DFT results

At the PBEsol level, B3 C1 Mn8 [P422, tetragonal] shows a min. optical phonon freq. at Γ (imag. as negative) of -146.3 cm-1. According to PET-MAD-S 1.6 (machine-learned potential), Cu3AsSe3S [R3m] (at 2 GPa) has a min. optical phonon freq. at Γ (imag. as negative) of 66.21 cm-1. At the MACE-MPA-0 (machine-learned potential) level, Si3 Y2 [Imm2, orthorhombic] shows a min. optical phonon freq. at Γ (imag. as negative) of 92.74 cm-1. At the r²SCAN level, As2 Ga3 In3 P4 [Pmm2, orthorhombic] shows a min. optical phonon freq. at Γ (imag. as negative) of 47.61 cm-1, a lattice thermal conductivity at 300 K, averaged over x, y and z of 21.06 W/mK and an average lattice thermal conductivity of the isotopically pure crystal at 300 K of 21.29 W/mK. At the PBEsol level, As1 Ga4 N1 P2 [Cm, monoclinic] (ε_biax = +2.4% in the (001) plane, all other strains zero) shows a min. optical phonon freq. at Γ (imag. as negative) of 75.16 cm-1. According to PBEsol, La3 O1 Sn1 [Pm-3m, cubic] (biaxially strained by +1.6% in the (001) plane) has a min. optical phonon freq. at Γ (imag. as negative) of 90.63 cm-1. According to HISS, Ga3 Pd2 [P-3m1, trigonal] has a min. optical phonon freq. at Γ (imag. as negative) of 97.36 cm-1. According to PET-OMat-S (machine-learned potential), Cu1 Hf1 Ti1 Zn1 [P4mm, tetragonal] has a min. optical phonon freq. at Γ (imag. as negative) of 124.9 cm-1. At the r²SCAN level, Ag2 Mg1 Sn1 Te4 [I-4, tetragonal] (+2.4% uniaxial deformation along [100], cell otherwise fixed) shows a min. optical phonon freq. at Γ (imag. as negative) of 30.11 cm-1. At the PBEsol level, C4 Hf1 Nb1 V2 [P2/m, monoclinic] shows a min. optical phonon freq. at Γ (imag. as negative) of 114.6 cm-1, an electron-phonon coupling strength λ of 0.693 and a 300 K electron mean free path of 3.032 nm. At the HSE06 level, Fe1 Ge1 Ru1 Ti1 [F-43m, cubic] (-1.5% uniaxial strain parallel to [001]) shows a min. optical phonon freq. at Γ (imag. as negative) of 229.9 cm-1. According to PBEsol, Bi1 Li1 Rb2 [Cmcm, orthorhombic] (ε_biax = +2% in the (001) plane, all other strains zero) has a min. optical phonon freq. at Γ (imag. as negative) of 38.74 cm-1.